{"formula": "tetragonal HgAlGaS4", "sg": "I-4", "case": "1 + 1 superlattice", "xc": "r2SCAN+D3(BJ)", "remark": "doubtful: it includes the strain energy of another functional's geometry", "E_form [eV atom⁻¹]": -0.9}
{"formula": "CdCl2", "case": "two-dimensional structure, two layers, parallel, Cl over Cl", "xc": "PBE+D3(BJ)", "conduction band minimum below the vacuum level [eV]": 4.2}
{"formula": "MoS2", "case": "two-dimensional structure, two layers, turned 180°, S over S", "xc": "r2SCAN+rVV10", "conduction band minimum below the vacuum level [eV]": 4.2}
{"formula": "AsSbSe2Te", "case": "sheet, two layers, turned 180°, Se over As", "xc": "PBE+D3(BJ)", "remark": "doubtful: the k-points may have missed a band edge, or a crossing of bands", "conduction band minimum below the vacuum level [eV]": 4.8}